| Crystal | System | Method | Remark | Core-level Ga 2p binding-energy shift (relative to its element's mean in the defect-free film) [eV] |
|---|---|---|---|---|
| amorphous InGaZnO₄ generated with a cooling rate of 3 K/ps | Ga atom (neighbours O at 1.81, 1.84 and 1.92 Å; H at 1.64 Å; nearest metal Zn at 3.05 Å; 1.64 Å from the defect) at an O vacancy holding two H (charge 0; as two H on metals; the missing O was bonded to 1 In, 1 Ga and 2 Zn; nearest metals Ga at 1.9 Å, Zn at 2.2 Å, In at 2.4 Å, Zn at 2.5 Å and Ga at 3.5 Å) | HSE06 ΔSCF on r²SCAN geometries | not checked against measurements; a learned potential made the glass | -0.03 |